HISS+SOC predicts that HfZr4Cu (space group P4/mmm) has a DOS within ~0.2 eV of EF of 0.806 states/eV per atom.
r²SCAN+SOC gives WP2 (space group Cmc21) (+2% biaxial strain in the (001) plane) a DOS within ~0.2 eV of EF of 0.192 states/eV per atom, a total energy per atom referenced to zero strain of 14.86 meV atom⁻¹ and a mean in-plane stress (negative in compression) of 7.771 GPa.
PBEsol+SOC gives Pd2AuZn3 (space group P4/mmm) (pressure: 5 GPa) a DOS within ~0.2 eV of EF of 0.294 states/eV per atom.
r²SCAN predicts that BaPdGe3 (space group I4mm) (-1% [110] uniaxial strain) has a DOS within ~0.2 eV of EF of 0.382 states/eV per atom, a total energy per atom referenced to zero strain of 0.652 meV atom⁻¹ and a uniaxial normal stress (compression negative) of -0.916 GPa.
SCAN gives VRh3 (space group Pm-3m) (-1.2% [001] uniaxial strain) a DOS within ~0.2 eV of EF of 0.517 states/eV per atom, an average electron speed at the Fermi level of 5.261 10⁵ m/s, a total energy per atom referenced to zero strain of 1.108 meV atom⁻¹ and a uniaxial normal stress (compression negative) of -4.504 GPa.
r²SCAN gives Cu2Ga2Ge (space group P-3m1) a DOS within ~0.2 eV of EF of 0.328 states/eV per atom, an isotropically averaged Drude plasma energy of 7.491 eV, an ab-plane unscreened plasma frequency of 7.486 eV, an ωp ∥ c of 7.501 eV, a ρ0λ averaged over transport directions of 9.406 10⁻¹⁶ Ω m² and a ρ0λ within the basal plane of 9.560 10⁻¹⁶ Ω m².
GGA-PBEsol predicts that ZrTaSi (space group Imma) has a DOS within ~0.2 eV of EF of 0.704 states/eV per atom, an isotropic shear modulus μ (Hill approximation) of 86.87 GPa, a Young's modulus (Voigt–Reuss–Hill average) of 222.1 GPa, an isotropically averaged Drude plasma energy of 4.111 eV, a ρ0λ averaged over transport directions of 12.76 10⁻¹⁶ Ω m² and a polycrystalline Poisson's ratio ν (Hill average) of 0.278.
optB86b-vdW predicts that Zn4RhNi (space group I4/mmm) has a DOS within ~0.2 eV of EF of 0.383 states/eV per atom.
mBEEF predicts that TaVNbRu (space group P4mm) has a DOS within ~0.2 eV of EF of 0.657 states/eV per atom and an average electron speed at the Fermi level of 4.300 10⁵ m/s.
r²SCAN+D3(BJ) gives ordered ZrCuGe0.5Si0.5Sb (space group P-4m2) a DOS within ~0.2 eV of EF of 0.186 states/eV per atom.
DFT-LDA gives ScBiS (space group P4/nmm) a DOS within ~0.2 eV of EF of 0.137 states/eV per atom.
HSE gives half-Heusler MgCuSb (space group F-43m) a DOS within ~0.2 eV of EF of 0.087 states/eV per atom.